At the r2SCAN level, a Ga atom (bonded to 6 O; 3.11 Å from the defect) at an O vacancy with one H 3.6 Å away (charge -1; as H on metal; the missing O was bonded to 1 In and 2 Ga; the metals nearest to the vacant site are In at 1.5 Å, Ga at 1.7 Å, In at 2.5 Å, Ga at 3.0 Å and Ga at 3.3 Å) in amorphous In-Ga oxide (In:Ga = 1:2) (remark: such values missed their lab check; a learned potential made the glass; metals trap two of the electrons, and in HSE06 such forms are almost never as stable as charge +1) shows a quadrupole coupling C_Q of ⁷¹Ga of 18.7 MHz and a field-gradient asymmetry η of 0.75.
At the HSE06 on r²SCAN geometries level, a Ga atom (bonded to 5 O; 3.16 Å from the defect) at interstitial H (charge -1; as H on metal; nearest metals Ga at 1.9 Å, In at 1.9 Å, Ga at 3.0 Å, Ga at 3.2 Å and Ga at 3.5 Å) in In-Ga-O in the amorphous phase (In:Ga at. ratio 1:5) (remark: such values missed their lab check; a learned potential made the glass; usually not the lowest form at this charge) shows a quadrupole coupling C_Q of ⁷¹Ga of 15.5 MHz.